{"compound": "aqueous reaction HF + Si(OH)3(C(SiH3)3) → SiF(OH)3 + SiH3(CH(SiH3)2)", "system": "un-ionized molecules at 1 M in pure water, without explicit solvation", "method": "LC-ωPBE-D3(BJ)/SMD//B3LYP-D4", "remark": "checked against only a few measurements; the continuum hydrates HF too weakly", "Gibbs energy of reaction at 25 °C [kJ/mol]": -109.3}
{"compound": "reaction between H3PO4 and Ge(OH)2(SiH3)2 in aqueous solution giving P(O)(OH)2(OGe(OH)2(SiH3)) and SiH4", "system": "un-ionized molecules at 1 M in pure water, without explicit solvation", "method": "r2SCAN-D4/SMD//B3LYP-D4", "remark": "checked against only a few measurements", "Gibbs energy of reaction at 25 °C [kJ/mol]": -46.9}
{"compound": "step [Al(OH)3(NH2)]⁻ + HF → [AlF(OH)3]⁻ + NH3 in aqueous medium", "system": "un-ionized molecules at 1 M in pure water, without explicit solvation", "method": "ωB97M-V/SMD//B3LYP-D4", "remark": "checked against only a few measurements; the continuum hydrates HF too weakly; continuum solvation is poor at so high a charge", "Gibbs energy of reaction at 25 °C [kJ/mol]": -139.9, "electronic energy of reaction [kJ/mol]": -142.2}
{"compound": "reaction of Sn(OH)3(OIn(OH)2(H2O)) with H2O2 in water to yield Sn(OH)3(OOH) and In(OH)3(H2O)", "system": "un-ionized molecules at 1 M in pure water, without explicit solvation", "method": "r2SCAN-D4/SMD//B3LYP-D4", "remark": "checked against only a few measurements", "Gibbs energy of reaction at 25 °C [kJ/mol]": 17.8}
{"compound": "formation of SiH2F(OGeH3) and H2O from SiH2F(GeH3) and H2O2 in aqueous solution", "system": "un-ionized molecules at 1 M in pure water, without explicit solvation", "method": "DLPNO-CCSD(T)/CBS//B3LYP-D4 plus ωB97M-V/SMD solvation", "remark": "checked against only a few measurements", "Gibbs energy of reaction at 25 °C [kJ/mol]": -472.1}
{"compound": "aqueous reaction H14F2Si10 (SMILES F[Si]1(F)[SiH]2[SiH2][SiH]3[SiH2][SiH]([SiH2]2)[SiH2][SiH]1[SiH2]3) + H2O2 → H14F2OSi10 (SMILES F[Si]1(F)O[SiH]2[SiH2][SiH]3[SiH2][SiH]([SiH2]2)[SiH2][SiH]1[SiH2]3) + H2O", "system": "un-ionized molecules at 1 M in pure water, without explicit solvation", "method": "PBE0-D3(BJ)/SMD//B3LYP-D4", "remark": "checked against only a few measurements", "Gibbs energy of reaction at 25 °C [kJ/mol]": -493.5}
{"compound": "the aqueous reaction H2O2 + Si2H6 → H2O + SiH3(OSiH3)", "system": "undissociated molecules at 1 mol/L in pure water, no explicit solvent", "method": "DLPNO-CCSD(T)/CBS//B3LYP-D4 plus ωB97M-V/SMD solvation", "remark": "checked against only a few measurements", "Gibbs energy of reaction at 25 °C [kJ/mol]": -512.1}
{"compound": "the aqueous reaction H3PO4 + Ge(OH)3(OSiH3) → P(O)(OH)2(OGe(OH)3) + SiH3(OH)", "system": "undissociated molecules at 1 mol/L in pure water, no explicit solvent", "method": "PBE0-D3(BJ)/SMD//B3LYP-D4", "remark": "checked against only a few measurements", "Gibbs energy of reaction at 25 °C [kJ/mol]": 6.0}
{"compound": "aqueous reaction H2O2 + H16Si10 (SMILES [SiH2]1[SiH]2[SiH2][SiH]3[SiH2][SiH]1[SiH2][SiH]([SiH2]2)[SiH2]3) → H2O + H16OSi10 (SMILES O[SiH]1[SiH]2[SiH2][SiH]3[SiH2][SiH]([SiH2]2)[SiH2][SiH]1[SiH2]3)", "system": "un-ionized molecules at 1 M in pure water, without explicit solvation", "method": "r2SCAN-D4/SMD//B3LYP-D4", "remark": "checked against only a few measurements", "Gibbs energy of reaction at 25 °C [kJ/mol]": -397.4}
{"compound": "aqueous reaction H2O2 + H16OSi10 (SMILES O[SiH]1[SiH]2[SiH2][SiH]3[SiH2][SiH]([SiH2]2)[SiH2][SiH]1[SiH2]3) → H2O + H16O2Si10 (SMILES O[SiH]1O[SiH]2[SiH2][SiH]3[SiH2][SiH]([SiH2]2)[SiH2][SiH]1[SiH2]3)", "system": "un-ionized molecules at 1 M in pure water, without explicit solvation", "method": "ωB97M-V/C-PCM//B3LYP-D4", "remark": "checked against only a few measurements", "Gibbs energy of reaction at 25 °C [kJ/mol]": -501.4}
{"compound": "formation of SiF2(OH)(OOH) and SiH3(OH) from H2O2 and SiF2(OH)(OSiH3) in aqueous solution", "system": "un-ionized molecules at 1 M in pure water, without explicit solvation", "method": "DLPNO-CCSD(T)/CBS//B3LYP-D4 plus ωB97M-V/SMD solvation", "remark": "checked against only a few measurements", "Gibbs energy of reaction at 25 °C [kJ/mol]": 37.6}
{"compound": "aqueous-phase conversion of Hf(OH)3(OHf(OH)3) and H2SO4 into S(O)2(OH)(OHf(OH)3) and Hf(OH)4", "system": "un-ionized molecules at 1 M in pure water, without explicit solvation", "method": "LC-ωPBE-D3(BJ)/SMD//B3LYP-D4", "remark": "checked against only a few measurements", "Gibbs energy of reaction at 25 °C [kJ/mol]": -36.6}
{"compound": "formation of SiF4 and NH3 from HF and SiF3(NH2) in aqueous solution", "system": "un-ionized molecules at 1 M in pure water, without explicit solvation", "method": "ωB97M-V/C-PCM//B3LYP-D4", "remark": "checked against only a few measurements", "Gibbs energy of reaction at 25 °C [kJ/mol]": -46.8}
{"compound": "step [SiH2(BH3)(SiH2OH)]⁻ + H2O2 → [SiH2(BH3)(OSiH2OH)]⁻ + H2O in aqueous medium", "system": "un-ionized molecules at 1 M in pure water, without explicit solvation", "method": "DLPNO-CCSD(T)/CBS//B3LYP-D4 plus ωB97M-V/SMD solvation", "remark": "checked against only a few measurements", "Gibbs energy of reaction at 25 °C [kJ/mol]": -542.2}
{"compound": "the aqueous reaction H3PO4 + Ti(OH)3(NHTi(OH)3) → Ti(OH)3(OP(O)(OH)2) + Ti(OH)3(NH2)", "system": "undissociated molecules at 1 mol/L in pure water, no explicit solvent", "method": "ωB97M-V/SMD//B3LYP-D4", "remark": "checked against only a few measurements", "Gibbs energy of reaction at 25 °C [kJ/mol]": -87.3, "electronic energy of reaction [kJ/mol]": -85.7}
{"compound": "formation of SiH2Cl(SiH3) and SiH4 from HCl and SiH2(SiH3)2 in aqueous solution", "system": "un-ionized molecules at 1 M in pure water, without explicit solvation", "method": "r2SCAN-D4/SMD//B3LYP-D4", "remark": "checked against only a few measurements", "Gibbs energy of reaction at 25 °C [kJ/mol]": -74.9}
{"compound": "formation of GeH4 and GeF(OH)(SiH3)2 from HF and Ge(OH)(GeH3)(SiH3)2 in aqueous solution", "system": "un-ionized molecules at 1 M in pure water, without explicit solvation", "method": "ωB97M-V/SMD//B3LYP-D4", "remark": "checked against only a few measurements; the continuum hydrates HF too weakly", "Gibbs energy of reaction at 25 °C [kJ/mol]": -40.1, "electronic energy of reaction [kJ/mol]": -31.0}
{"compound": "formation of Si(OH)2(CH3)(OOH) and SiH3(OH) from Si(OH)2(CH3)(OSiH3) and H2O2 in aqueous solution", "system": "un-ionized molecules at 1 M in pure water, without explicit solvation", "method": "PBE0-D3(BJ)/SMD//B3LYP-D4", "remark": "checked against only a few measurements", "Gibbs energy of reaction at 25 °C [kJ/mol]": 27.2}
{"compound": "H2O2(aq) + In(OH)2(NHIn(OH)2(H2O))(H2O)(aq) → In(OH)2(OOH)(H2O)(aq) + In(OH)2(NH2)(H2O)(aq)", "system": "un-ionized molecules at 1 M in pure water, without explicit solvation", "method": "PBE0-D3(BJ)/SMD//B3LYP-D4", "remark": "checked against only a few measurements", "Gibbs energy of reaction at 25 °C [kJ/mol]": 12.4}
{"compound": "the aqueous reaction HF + Si(NH2)3(NHSiF3) → SiF3(NH2) + SiF(NH2)3", "system": "undissociated molecules at 1 mol/L in pure water, no explicit solvent", "method": "r2SCAN-D4/SMD//B3LYP-D4", "remark": "checked against only a few measurements; the continuum hydrates HF too weakly", "Gibbs energy of reaction at 25 °C [kJ/mol]": -87.7}
{"compound": "aqueous reaction HF + H15FSi10 (SMILES F[Si]12[SiH2][SiH]3[SiH2][SiH]([SiH2][SiH]([SiH2]3)[SiH2]1)[SiH2]2) → H16F2Si10 (SMILES F[Si]1(F)[SiH2][SiH]2[SiH2][SiH]([SiH3])[SiH2][SiH]([SiH2]2)[SiH2]1)", "system": "un-ionized molecules at 1 M in pure water, without explicit solvation", "method": "ωB97M-V/SMD//B3LYP-D4", "remark": "checked against only a few measurements; the continuum hydrates HF too weakly", "Gibbs energy of reaction at 25 °C [kJ/mol]": -88.4, "electronic energy of reaction [kJ/mol]": -114.7}
{"compound": "aqueous reaction HF + Si(OH)3(OSi(OH)(OSi(OH)3)2) → Si(OH)4 + Si(OH)3(OSiF(OH)(OSi(OH)3))", "system": "un-ionized molecules at 1 M in pure water, without explicit solvation", "method": "r2SCAN-D4/SMD//B3LYP-D4", "remark": "checked against only a few measurements; the continuum hydrates HF too weakly", "Gibbs energy of reaction at 25 °C [kJ/mol]": -20.0}
{"compound": "aqueous reaction H2O2 + H16GeSi9 (SMILES [SiH2]1[SiH]2[SiH2][SiH]3[SiH2][SiH]1[SiH2][GeH]([SiH2]2)[SiH2]3) → H2O + H16GeOSi9 (SMILES [O]1[SiH2][SiH]2[SiH2][SiH]3[SiH2][SiH]([SiH2]2)[SiH2][GeH]1[SiH2]3)", "system": "un-ionized molecules at 1 M in pure water, without explicit solvation", "method": "r2SCAN-D4/SMD//B3LYP-D4", "remark": "checked against only a few measurements", "Gibbs energy of reaction at 25 °C [kJ/mol]": -386.4}
{"compound": "formation of CH3COOH and Si(OH)2(SiH3)(OSiH3) from CH3C(O)OOH and SiH(OH)(SiH3)(OSiH3) in aqueous solution", "system": "un-ionized molecules at 1 M in pure water, without explicit solvation", "method": "LC-ωPBE-D3(BJ)/SMD//B3LYP-D4", "remark": "checked against only a few measurements", "Gibbs energy of reaction at 25 °C [kJ/mol]": -453.7}